## Zr3S2Se3Te (Cm)
DFT (LDA) results
remark: doubtful: it includes the strain energy of another functional's geometry
ΔH_f: -1.4 eV per atom

## AgScSrSeTe₂ (Cmcm)
DFT (LDA) results
remark: doubtful: it includes the strain energy of another functional's geometry
ΔH_f: -1.2 eV per atom

## Zr5C4 (R-3m)
DFT-r2SCAN results
ΔH_f: -1.0 eV per atom

## BiLa₃O₃ (C2/m)
DFT-r2SCAN results
ΔH_f: -3.0 eV per atom

## chalcopyrite BeGeN₂
DFT-r2SCAN results
ΔH_f: -0.8 eV per atom

## AlCuSeTe (I2₁2₁2₁)
AM05 results
remark: doubtful: it includes the strain energy of another functional's geometry
ΔH_f: -0.4 eV per atom

## ordered Ta₀.₈Nb₀.₂Mo (P4/mmm)
vdW-DF2 results
remark: doubtful: it includes the strain energy of another functional's geometry
ΔH_f: -0.1 eV per atom

## ordered LiAl₀.₅Ga₀.₅Se₂ (Pc)
optB88-vdW results
remark: doubtful: it includes the strain energy of another functional's geometry
ΔH_f: -1.1 eV per atom